DFT results

BEEF-vdW on rev-vdW-DF2 geometries predicts that an ordered monolayer of the alkyne C10H18 (R-C≡CH → RCC* + ½ H2, R = octyl) on unmodified aluminum (111) (areal density 4.84 nm⁻², 1-molecule supercell) (remark: not checked against measurements) has a WF of the uncoated surface of 4.32 eV.
optB88-vdW on rev-vdW-DF2 geometries gives an ordered monolayer of the phosphonic acid C6H7O3P (R-PO(OH)2 → RPO3* + H2, R = phenyl) on bare Ir(111) (4.49 molecules per nm², 2 per cell) (remark: not checked against measurements; noisy by about 0.05 eV) a WF of the uncoated surface of 5.77 eV.